First-principles data

optB88-vdW//rev-vdW-DF2 run on Co(CH2CHCH2)(CO)3* → Co(CH2CHCH)(CO)3* + H* on the Si-terminated CoSi2(111) surface with 5.4 CH3/nm² preadsorbed, 1.49 nm² cell (remark: the same calculation in rev-vdW-DF2 missed its lab check on clean surfaces' barriers; the surface itself rearranges; it binds differently on the clean surface) finished: energy of the transition state less that on the clean surface, both relative to the gas = 0.10 eV